Computed values

When intermetallic Zr2TaMo3 (space group P2/m) is calculated with DFT (LDA), the theoretical bandgap is 0.00 eV.

When HgZn5S4Te2 (space group R3) is calculated with DFT (r2SCAN), the min. optical phonon freq. at Γ (imag. as negative) is 40.45 cm^-1.

We ran r2SCAN-L on NbCo2B2 (space group Fmmm) and found that its cell volume per atom is 9.6 A^3/atom.

When TiAu2 (space group I4/mmm) (+2.4% biaxial strain in the (100) plane, other dimensions held) is calculated with DFT (PBEsol), the min. optical phonon freq. at Γ (imag. as negative) is 105.2 cm^-1.

We ran DFT (PBEsol) on intermetallic Y2CuGa3 (space group Cm) and found that its calculated density is 6.593 g/cm³, its avg. NN distance r_NN is 2.654 angstrom, its unit-cell edge length a is 10.20 angstrom, its lattice constant b is 4.331 angstrom, its cell parameter along the c axis is 7.063 angstrom and its lattice angle β of the conventional cell is 133.3 deg.

When intermetallic Ta3WNi2 (space group Fmm2) is calculated with DFT (PBEsol), the polycrystalline longitudinal sound velocity is 5.096 km s⁻¹, the aggregate shear-wave velocity V_S is 2.733 km s⁻¹ and the θ_D from the mean sound velocity is 369.6 K.

When lanthanum oxyselenide (space group I4/mmm) (+1% (001) biaxial strain) is calculated with AM05, the theoretical bandgap is 2.40 eV.

When Ti4CuZn (space group P4/mmm) is calculated with DFT (r2SCAN), the unit-cell edge length a is 2.952 angstrom, the cell parameter along the c axis is 10.77 angstrom, the calculated density is 5.671 g/cm³ and the avg. NN distance r_NN is 2.722 angstrom.

We ran DFT (r2SCAN) on the lutetium aluminum silicide LuAl2Si2 (space group P-3m1) (+0.8% (0001) biaxial strain) and found that its unit-cell edge length a is 4.197 angstrom, its cell parameter along the c axis is 6.362 angstrom, its calculated density is 4.879 g/cm³, its avg. NN distance r_NN is 2.582 angstrom, its distance from silicon to the closest atom in its first coordination shell is 2.500 angstrom and its first-shell Si bond distance (max.) is 2.514 angstrom.

When intermetallic Pt2AuIn (space group P4/mmm) is calculated with HISS, the bulk elastic modulus is 196 GPa.

We ran MEAM (force field) on L12 FePd3 (space group Pm-3m) (at 2.5 GPa) (remark: without LO-TO splitting) and found that its highest optical phonon frequency at Γ is 204 cm^-1.

When Hf3MoN (space group Pm-3m) is calculated with DFT (PBEsol), the cell volume per atom is 16.7 A^3/atom.